{"compound": "Sr2IrGa2", "space_group": "C2/m, monoclinic", "system": "(010) face, 6.5 Å thin film", "method": "HISS", "calculated band gap [eV]": 0.00}
{"compound": "zinc sulfide (ZnS)", "space_group": "Cm, monoclinic", "method": "GGA-PBEsol", "calculated largest gap near E_F [eV]": 2.141, "calculated energy separation between the highest filled and lowest empty states [eV]": 2.141, "experiment": "ZnS (β (cubic)): band gap 3.6 eV (direct)"}
{"compound": "vanadium(III) oxyfluoride (VOF)", "space_group": "P4_12_12, tetragonal", "system": "(100) face, 9.2 Å thin film", "method": "HISS", "highest spin moment of any atom [μ_B]": 1.648}
{"compound": "KTlTe2", "space_group": "I4/mcm, tetragonal", "method": "GGA-PBEsol", "volume [A^3/atom]": 33.6}
{"compound": "W2Mo3S2Se8", "system": "vanadium-on-Mo substitution (site 3 of 3) in a sheet, 1 in every 6 substituted", "method": "r²SCAN", "remark": "doubtful", "work function Φ [eV]": 5.56}
{"compound": "Ba4ScBi3O12", "space_group": "Im-3m, cubic", "method": "HSE06", "density of states N(E) averaged over approximately E_F ± 0.4 eV [states/eV per atom]": 0.126}
{"compound": "Ru3Ga2Al", "space_group": "Cmmm, orthorhombic", "system": "(010) face, 12.7 Å thin film", "method": "LDA", "calculated band gap [eV]": 0.00}
{"compound": "NbSnS2Se2", "space_group": "P-3m1, trigonal", "system": "neutral Se vacancy (V_{Se}), 24-site supercell", "method": "HSE06+D3(BJ)", "density of states N(E) averaged over approximately E_F ± 0.4 eV [states/eV per atom]": 0.128}
{"compound": "beta-TiCu4", "system": "(001) face, 6.4 Å thin film", "method": "HSE06", "calculated band gap [eV]": 0.00}
{"compound": "Cr5Pt3", "space_group": "Cmmm, orthorhombic", "system": "Au-on-Pt substitution (Au_{Pt}) (next to 8 Cr and 4 Pt), 1 in every 12 substituted", "method": "GGA-PBEsol", "remark": "doubtful", "unit-cell edge length a [Å]": 7.316, "lattice parameter b [Å]": 7.676, "lattice parameter c [Å]": 3.814, "⟨d⟩ from the doped site to its 12 NNs [Å]": 2.695, "change in cell volume per atom [%]": 0.688}
{"compound": "TiNb5Co4Ni2", "space_group": "Imm2, orthorhombic", "method": "BEEF-vdW", "remark": "doubtful: it includes the strain energy of another functional's geometry", "energy of mixing ΔE_mix (reference states: TiNb5Co6 and TiNb5Ni6, both in space group Immm) [meV per atom]": 4.461}
{"compound": "Na5PuO6", "space_group": "C2/m, monoclinic", "system": "F-on-O substitution (F_{O}) (site 1 of 2), 1 in every 18 substituted", "method": "GGA-PBEsol", "unit-cell edge length a [Å]": 5.810, "lattice parameter b [Å]": 9.915, "lattice parameter c [Å]": 5.739, "⟨d_NN⟩ at the dopant site [Å]": 2.338, "change in cell volume per atom [%]": 0.421}